AuNiO2 [R-3m]
functional: LDA+U
D(E) averaged from about 0.2 eV below to about 0.2 eV above EF: 0.498 states/eV per atom
mean Fermi speed: 3.634 10⁵ m/s
spin polarization near the Fermi level: 35.27 %
largest on-site spin moment: 1.476 μ_B

tetragonal Sr2NiAuN [P4/mmm, #123]
functional: DFT-PBEsol
remark: without LO-TO splitting
top zone-centre optical mode: 775 cm^-1

hexagonal CaRhP [P-6m2, #187]
functional: DFT-r2SCAN
crystallographic density Dx: 4.951 g/cc
mean nearest-neighbor separation: 2.570 Å
lattice parameter along the a axis: 3.959 Å
c-axis lattice parameter: 4.299 Å
average distance from the Rh site to its 3 nearest neighbors: 2.286 Å

cubic HfFe4Au [F-43m, #216]
functional: DFT-PBEsol
lowest ω_opt(Γ) (< 0 if imaginary): 123.2 cm^-1